DFT results

InGa2Sb3 (Cmc21)
functional: DFT-LDA
remark: doubtful: it includes the strain energy of another functional's geometry
enthalpy of formation: -0.11 eV/atom

Cd2ZnS2Te (P3m1)
functional: GGA-PBEsol
lowest zone-centre optic mode frequency (negative when imaginary): 30.47 cm⁻¹

zinc metasilicate (R3c)
functional: HSE
enthalpy of formation: -2.18 eV/atom
observed: ZnSiO3 (phase not stated): formation enthalpy -1260 kJ/mol (298 K)

zincblende zinc monosulfide (F-43m), under uniaxial strain of +2% in the [001] direction
functional: GGA-PBEsol
calculated bandgap: 2.03 eV
observed: unstrained ZnS (sphalerite, F-43m): band gap 3.7 eV (0 K)

CuMgPtSb (F-43m)
functional: HSE
cell volume per atom: 16.9 Å^3/atom

Bi3SbTe4I4 (P3m1)
functional: HSE06+D3(BJ)
calculated bandgap: 1.42 eV

TiNiGa (P-62m), -1% biaxial strain parallel to (10-10)
functional: MACE-MPA-0 (machine-learned potential)
lowest zone-centre optic mode frequency (negative when imaginary): 117.0 cm⁻¹

Ti4Ga3 (P6/mmm)
functional: r²SCAN
resistivity ρ at 300 K: 17.0 uOhm cm